rutile tin dioxide in P42/mnm, No. 136, Er-on-Sn substitution by DD-RSH-CAM (remark: a lower state may be missing; the carriers may be the host's own; a charge may not be stable; a further charge may be stable; this method missed its lab check) → highest stable charge 1 e
Cu atom occupying the B lattice site of a freestanding h-BN single layer by HSE06 → highest stable charge 0.00 e, lowest stable charge -1 e
HfZrO4 (HZO) in P21, No. 4, In-on-Zr substitution, an ordered alloy by DD-RSH-CAM (remark: this method missed its lab check) → highest stable charge 1 e, lowest stable charge -1 e
zinc blende aluminum antimonide, Mo interstitial by DD-RSH-CAM (remark: a lower state may be missing; a charge may not be stable; this method missed its lab check) → highest stable charge 2 e
2H-WS2 in P63/mmc, Rh on W's site by DD-RSH-CAM (remark: a charge may not be stable) → highest stable charge 1 e
alpha-aluminum fluoride in R-3c, No. 167, In-on-Al substitution by r2SCAN with HSE06 band edges → highest stable charge 0.00 e, lowest stable charge -2 e
HfO2 (hafnium oxide) in Pca21, No. 29, C interstitial by HSE06 (remark: a lower state may be missing; this method missed its lab check) → highest stable charge 4 e, lowest stable charge -2 e
rhombohedral germanium telluride, F interstitial by HSE06 (remark: a lower state may be missing; a charge may not be stable; a further charge may be stable; this method missed its lab check) → highest stable charge 1 e, lowest stable charge -1 e